DFT results

Zn4Ga5Al2 (C2/m), (001) surface, 12.1 Å film / DFT-PBEsol / mean distance to the nearest neighbour: 2.678 Å / distance between the film's outermost nuclei: 11.82 Å / shortest distance between two atoms: 2.576 Å
ScFe2SnO6 (R3) / DFT-PBEsol / density of states within about 0.4 eV of the Fermi level: 0.676 states/eV per atom / spin polarisation near the Fermi level: 1.87 % / largest spin moment on one atom: 3.461 μB
Mo3N2(10-11) slab (R-3c), 4.2 Å thick film / DFT (r2SCAN) / density of states within about 0.2 eV of the Fermi level: 0.545 states/eV per atom
In4P3As (Pmm2), Se_{As}, site fraction 1/4 / DFT (r2SCAN) / lattice constant a: 4.223 Å / lattice constant b: 8.459 Å / lattice constant c: 5.988 Å / mean distance from the doped site to its 4 nearest neighbours: 2.738 Å / change in volume per atom: 1.236 %